Computed values

Within r²SCAN, CaFe3Ni2 (space group P6/mmm) is found to have a maximum local magnetic moment of 2.95 μB, a saturation magnetic polarisation J_s of 1.27 T, an abs(P(E_F)) of 69 % and a lowest energy among non-FM spin configurations, referenced to FM of 52 meV per magnetic atom.

LaTa4O12 (space group Im-3m, No. 229) was studied in r²SCAN (remark: the magnetic order is undecided), where its maximum local magnetic moment equals 0.09 μB, its saturation magnetic polarisation J_s equals 0.05 T, its abs(P(E_F)) equals 74 % and its lowest energy among non-FM spin configurations, referenced to FM equals 3 meV per magnetic atom.

Ba3Th2Ge3 (space group P6_3/mcm, No. 193) was studied in r2SCAN+rVV10 (remark: the magnetic order is undecided), where its maximum local magnetic moment equals 0.09 μB, its saturation magnetic polarisation J_s equals 0.06 T and its abs(P(E_F)) equals 28 %.

Sc3CrO6 (space group R-3, No. 148) was studied in r²SCAN (remark: the magnetic order is undecided), where its maximum local magnetic moment equals 2.43 μB, its saturation magnetic polarisation J_s equals 0.00 T and its lowest energy among non-FM spin configurations, referenced to FM equals -1 meV per magnetic atom.

Within r2SCAN+U, MgNiSi2O6 (space group P21/c) is found to have a maximum local magnetic moment of 1.72 μB, a saturation magnetic polarisation J_s of 0.00 T and a lowest energy among non-FM spin configurations, referenced to FM of -1 meV per magnetic atom.

Within r²SCAN, HfFeSn (space group F-43m, No. 216) is found to have a maximum local magnetic moment of 2.04 μB, a saturation magnetic polarisation J_s of 0.35 T, an abs(P(E_F)) of 28 % and a lowest energy among non-FM spin configurations, referenced to FM of 23 meV per magnetic atom.

Ag8Cu8AuAl15S32 (space group P-4, No. 81) was studied in r2SCANh, where its maximum local magnetic moment equals 0.25 μB and its saturation magnetic polarisation J_s equals 0.02 T.

CeCmO4 (space group P4/nmm, No. 129) was studied in r²SCAN (remark: the magnetic order is undecided), where its maximum local magnetic moment equals 5.89 μB, its saturation magnetic polarisation J_s equals 0.88 T, its abs(P(E_F)) equals 100 % and its lowest energy among non-FM spin configurations, referenced to FM equals 0.0 meV per magnetic atom.

VWO5 (space group P4/n, No. 85) was studied in r2SCAN+U+rVV10, where its maximum local magnetic moment equals 0.69 μB, its saturation magnetic polarisation J_s equals 0.00 T and its lowest energy among non-FM spin configurations, referenced to FM equals -5 meV per magnetic atom.

Sr7LaMn8Se8O48 (space group P1, No. 1) was studied in r2SCAN+U (remark: the magnetic order is undecided), where its maximum local magnetic moment equals 3.30 μB.

2H-NbTe2 (space group P6_3/mmc, No. 194) was studied in r2SCAN+rVV10 (remark: the magnetic order is undecided), where its maximum local magnetic moment equals 0.59 μB, its saturation magnetic polarisation J_s equals 0.00 T, its abs(P(E_F)) equals 0.00 % and its lowest energy among non-FM spin configurations, referenced to FM equals -0.8 meV per magnetic atom.

Sr3Y8CrF32 (space group P1, No. 1) was studied in r2SCAN0 (remark: the magnetic order is undecided), where its maximum local magnetic moment equals 3.20 μB and its saturation magnetic polarisation J_s equals 0.08 T.